- Fr2MgH4 (space group I4/mmm), neutral H vacancy (5-fold site), 63-atom cell: DFT-PBEsol net spin moment of the cell 1 μB, largest spin moment on one atom 0.026 μB
- ZrSSe (space group #186), Cl_S, 1/8 substitution: rVV10 (remark: doubtful: the moment doesn't fit the electron count, so bands are partly filled on this k-mesh) net spin moment of the cell 0.739 μB, largest spin moment on one atom 0.116 μB
- SnHfMn₂O₆ (space group #146), Ga_Mn (6-fold site), 1/8 substitution: SOGGA (remark: doubtful: the moment doesn't fit the electron count, so bands are partly filled on this k-mesh) net spin moment of the cell 4.761 μB, largest spin moment on one atom 4.358 μB
- CsMnCrF6 (space group P312), neutral Cr interstitial, 27-atom cell: TASK net spin moment of the cell 30 μB, largest spin moment on one atom 4.690 μB
- Al₆GaYN₈ (space group #111), v_N× (next to 3 Al and 1 Y), periodic cell with 32 atoms: DFT (LDA) (remark: doubtful: the moment doesn't fit the electron count, so bands are partly filled on this k-mesh) net spin moment of the cell 0.810 μB, largest spin moment on one atom 0.157 μB
- Pt₂CuCa₇O₁₂ (space group #5), H_O (site 3 of 6), 1/24 substitution: DFT-PBEsol net spin moment of the cell 1 μB, largest spin moment on one atom 0.438 μB
- LaO2 (space group Immm), Gd substituting for La, 1 in 10: DFT-r2SCAN net spin moment of the cell 7 μB, largest spin moment on one atom 6.918 μB
- Mn₂Sc₂O₇ (space group #227), Cd_Sc, 1/8 substitution: TM net spin moment of the cell 23 μB, largest spin moment on one atom 2.777 μB
- CuAu-ordered InCuS₂ (space group #115), Ir_In, 1/8 substitution: optB88-vdW (remark: doubtful: the moment doesn't fit the electron count, so bands are partly filled on this k-mesh) net spin moment of the cell 0.646 μB, largest spin moment on one atom 0.319 μB
- Mg2Zn3O5 (space group Cm), Mn substituting for Zn (site 1 of 2), 1 in 9: optB88-vdW net spin moment of the cell 5 μB, largest spin moment on one atom 4.366 μB
- D03 GaFe₃, As_Fe (next to 4 Fe and 4 Ga), 1/24 substitution: r2SCAN+rVV10 (remark: doubtful) net spin moment of the cell 58.39 μB
- Cu3NbS2Te2 (space group Cmm2), neutral Nb interstitial, 32-atom cell: r2SCAN+D3(BJ) net spin moment of the cell 1 μB, largest spin moment on one atom 0.451 μB
- RbKSr2I6 (space group R3), Se substituting for I (site 1 of 2), 1 in 18: mBJ net spin moment of the cell 1 μB, largest spin moment on one atom 0.595 μB
- ZnBa₂O₃ (space group #15), As_O (site 1 of 4), 1/12 substitution: vdW-DF (remark: doubtful) net spin moment of the cell 0.500 μB, largest spin moment on one atom 0.291 μB
- alpha-PbO2-type SnO₂ (space group #60), Cu_Sn, 1/16 substitution: HLE16 net spin moment of the cell 3 μB, largest spin moment on one atom 0.735 μB
- AgY₃Ca₃S₈ (space group #166), v_Y×, periodic cell with 30 atoms: MS1 net spin moment of the cell 1 μB, largest spin moment on one atom 0.263 μB
- CuBC₄N₄ (space group #215), Ga_Cu, 1/4 substitution: DFT (LDA) net spin moment of the cell 2 μB, largest spin moment on one atom 0.228 μB
- Al₈Fe₅ (space group #217), Sb_Al (12-fold site), 1/16 substitution: DFT-r2SCAN (remark: doubtful) net spin moment of the cell 17.39 μB
- laitakarite (Bi₄Se₃), vanadium at the bismuth position (3-fold site), 1/16 substitution: mBEEF (remark: doubtful: the moment doesn't fit the electron count, so bands are partly filled on this k-mesh) net spin moment of the cell 3.768 μB, largest spin moment on one atom 2.851 μB
- ZnCd₆MgSe₈ (space group #119), As_Se (next to 3 Cd and 1 Mg), 1/16 substitution: PBEsol+SOC (remark: doubtful) net spin moment of the cell 0.950 μB, largest spin moment on one atom 0.202 μB
- Mn₂CdBr₆, v_Br× in a sheet, periodic cell with 36 atoms: DFT-PBEsol net spin moment of the cell 39 μB, largest spin moment on one atom 4.440 μB
- cubic CaSiO₃ perovskite (space group #221), Pd_Ca, 1/8 substitution: DFT-HSE06 net spin moment of the cell 2 μB, largest spin moment on one atom 1.532 μB
- cation-ordered rock salt NbLi₃O₄, Sn_Nb, 1/4 substitution: LDA+U net spin moment of the cell 1 μB, largest spin moment on one atom 0.188 μB
- β-cristobalite SiO₂ (space group #122), Bi_Si, x_Bi = 25%: optB88-vdW net spin moment of the cell 1 μB, largest spin moment on one atom 0.270 μB
- KHClI (space group #6), Ba_K, 1/8 substitution: r2SCAN+D3(BJ)-ATM net spin moment of the cell 1 μB, largest spin moment on one atom 0.189 μB
- Ba₂KO₆I (space group #148), Fᵢ×, periodic cell with 30 atoms: DFT-PBEsol net spin moment of the cell 1 μB, largest spin moment on one atom 0.441 μB
- Ga₅In₃Se₄S₄ (space group #1), As_S (site 2 of 4), 1/8 substitution: DFT (LDA) (remark: doubtful) net spin moment of the cell 0.067 μB, largest spin moment on one atom 0.012 μB
- beta-NaFeO2-type MgSiN₂, Y_Mg, 1/8 substitution: DFT-PBEsol net spin moment of the cell 0.926 μB
- Bi₄Sr₈OF₂ (space group #139), Ge_Bi (14-fold site), 1/8 substitution: BEEF-vdW (remark: doubtful: the moment doesn't fit the electron count, so bands are partly filled on this k-mesh) net spin moment of the cell 0.531 μB, largest spin moment on one atom 0.083 μB
- Mg3Cd2Zn3O8 (space group Cm), neutral Zn vacancy (site 3 of 3), 32-atom cell: DFT-r2SCAN net spin moment of the cell 2 μB, largest spin moment on one atom 0.584 μB
- ZnCdMg₆O₈ (space group #65), Cu_Mg (site 2 of 2), 1/12 substitution: mBEEF net spin moment of the cell 1 μB, largest spin moment on one atom 0.668 μB
- perovskite CrScO₃, v_Cr×, periodic cell with 40 atoms: DFT-r2SCAN (remark: not the ground state) net spin moment of the cell 18 μB, largest spin moment on one atom 2.519 μB